Computed values

r2SCAN run on ZnHfN₂ [No. 166] finished: effective mass of electrons = 0.56 m_e
PBEsol run on scandium monotelluride [No. 194], biaxially strained by -0.8% in the (0001) plane finished: lowest Γ-point phonon frequency excluding acoustic modes (imaginary reported as negative) = 77.04 cm-1
HSE06 run on La₂ZnO₂ [No. 139] finished: bulk modulus B0 = 58 GPa
r2SCAN run on HfZr2Ni [P4/mmm] finished: atomic volume = 19.3 Å³/atom